r²SCAN gives a near-interface O vacancy with incorporated H in the Al2O3/Si(001) stack (0.2 Å into the amorphous Al2O3 from interface 1, the upper (001) face of Si against Al2O3) (remark: one site in one model; its depth differs with its charge; not checked against measurements) a binding energy (positive if bound) relative to interstitial H 6.4 Å into the amorphous Al2O3 (Fermi level at the CBM of Si) of -0.03 eV.